Simulation summary

According to r2SCAN+rVV10 with HSE06 band edges, interstitial As in 2H-WSe2 (P63/mmc) (in the growth that favours it most, with chemical potentials relative to the elements of 0 eV for As) (remark: a lower state may be missing; not checked against measurements) has a formation energy with Fermi level at valence band top (charge +3) of 3.95 eV, a formation energy with Fermi level at valence band top (charge +2) of 3.89 eV, a formation energy with Fermi level at valence band top (charge +1) of 4.21 eV, a formation energy with Fermi level at valence band top (charge 0) of 4.36 eV, a formation energy with Fermi level at valence band top (charge -1) of 4.72 eV and a formation energy with Fermi level in mid gap of 3.97 eV.
At the HISS level, an O vacancy in amorphous In-Ga-Zn oxide (In:Ga:Zn = 3:1:2) (168-atom sample no. 4) (remark: a learned potential made the glass; not checked against measurements; corrected for the glass's own relaxation) shows a transition level below conduction band (+2/0, between each charge's most stable site) of -0.01 eV.
At the transition-state theory on optB88-vdW//r2SCAN+rVV10 level, the reaction EtOH → C2H5O* + H* (by C-H scission, on the surface's metal atoms; EtOH = ethanol) on TiN(100) (clean surface) (lateral cell area 1.16 nm², under 10 Pa of gas) (remark: r2SCAN+rVV10 missed its lab check on sticking probabilities; with estimated vibrations) shows a Arrhenius activation energy of the reaction from the adsorbed state (250 °C) of 1.64 eV, a log10 of the rate constant of the reaction from the adsorbed state in s⁻¹ (250 °C) of -3.2, a log10 of the reverse rate constant in s⁻¹ (250 °C) of 2.2 and a log10 of the reaction probability per collision (250 °C) of -12.6.
At the harmonic transition-state theory on RPBE//rev-vdW-DF2 level, the reaction Ir(Me-amd)(CO)2* + H* → Ir(CO)2* + HMe-amd* on Ir(111) (HMe-amd: N,N'-dimethylacetamidine, Me-amd: N,N'-dimethylacetamidinate) (remark: DFT didn't follow the whole path) shows a log10 of the forward rate constant in s⁻¹ (200 °C, per site at unit coverages) of -9.2, a log10 of the forward rate constant in s⁻¹ (300 °C, per site at unit coverages) of -6.0, a log10 of the forward rate constant in s⁻¹ (400 °C, per site at unit coverages) of -3.7 and a log10 of the backward rate constant in s⁻¹ (300 °C, per site at unit coverages) of 1.0.
According to DFT-LDA, SrTiO3 (perovskite, 4 f.u.) with 1 Sc-for-Ti and 1 Ta-for-Ti substitutions (lowest-energy configuration found, zero stress, space group P1, pseudocubic axes with a ≤ b ≤ c) (remark: not checked against measurements) has a lattice constant a of 3.898 Å, a lattice constant b of 3.904 Å, a lattice constant c of 3.944 Å, a volume per formula unit of 60.03 Å³, a mean bond angle at the anions that join octahedra of 166.0 degrees and a largest deviation of a cell angle from 90° of 0.2 degrees.
At the RPBE//rev-vdW-DF2 level, adsorbed CH3CCHCCH2 on Al-terminated RuAl(100) (remark: the same calculation in rev-vdW-DF2 missed its lab check) shows a formation energy (against CH4(g) and H2(g)) of 6.23 eV.
According to rev-vdW-DF2, P on N's site in free-standing monolayer h-BN (remark: depends on the cell's size; not checked against measurements) has a formation energy when neutral (from black P and N2 gas) of 4.04 eV.
At the collision-limit rate theory on CCSD(T)//ωB97X-D3(BJ) level, the vapor-phase ligand metathesis of Hf(CH3O)4 with Al(CH3)3 giving Hf(CH3O)3(CH3) and Al(CH3O)(CH3)2 (remark: not checked against measurements; no saddle was found, and the real rate may be far lower; one step's saddle wasn't found in DFT; the pair may be trapped as a complex) shows a log10 of an upper bound on the rate constant in cm³ molecule⁻¹ s⁻¹ (100 °C, high-pressure limit) of -11.9, a log10 of an upper bound on the rate constant in cm³ molecule⁻¹ s⁻¹ (200 °C, high-pressure limit) of -11.1, a log10 of an upper bound on the rate constant in cm³ molecule⁻¹ s⁻¹ (300 °C, high-pressure limit) of -10.5 and a log10 of an upper bound on the rate constant in cm³ molecule⁻¹ s⁻¹ (400 °C, high-pressure limit) of -10.1.
At the DFT (PBEsol) level, a 4-atom Cu nucleus on low-cristobalite SiO2(101) covered with 4.9 Si-CH3 moieties per nm² (not reacted with the substrate) (remark: the same calculation in r2SCAN+rVV10 missed its lab check; the flat form isn't level) shows an energy of the heaped or upright form less the flat-lying form of -0.07 eV.
According to PBEsol + dilute-defect thermodynamics with r2SCAN vibrations, an aluminum self-interstitial in Rh-Al compound RhAl (#221) (Al-Al dumbbell on the Al site, approximately along ⟨01-1⟩) (remark: not checked against measurements) has a log10 of the equilibrium concentration per lattice site at 400 °C (stoichiometric crystal) of -53.1, a log10 of the equilibrium concentration per lattice site at 400 °C (0.2 at.% excess Al) of -47.0 and a log10 of the equilibrium concentration per lattice site at 400 °C (0.2 at.% excess Rh) of -59.0.
According to r2SCAN meta-GGA, interstitial boron in ferroelectric orthorhombic HfO2 has a distance from the B atom to its nearest neighbour, O (charge +3) of 1.45 Å, a distance from the B atom to its nearest neighbour, O (charge +1) of 1.44 Å and a distance from the B atom to its nearest neighbour, O (charge -1) of 1.49 Å.
According to r2SCAN+rVV10, a wurtzite Al0.67Sc0.33N(0001) film sandwiched between two Pt(111) electrodes under short-circuit boundary conditions (monodomain layer 12 cation planes thick, lower-fraction cation ordered into zigzag chains, abrupt junctions, fcc Pt strained to be commensurate with the layer, plane index rising toward the interface P points to) (remark: not checked against measurements) has a density of states at the Fermi level in cation plane 1 of 0.022 per eV per cation, a density of states at the Fermi level in cation plane 2 of 0.0027 per eV per cation, a density of states at the Fermi level in cation plane 3 of 0.00033 per eV per cation, a density of states at the Fermi level in cation plane 4 of 5.1e-05 per eV per cation, a density of states at the Fermi level in cation plane 5 of 7.6e-06 per eV per cation and a density of states at the Fermi level in cation plane 6 of 2.7e-06 per eV per cation.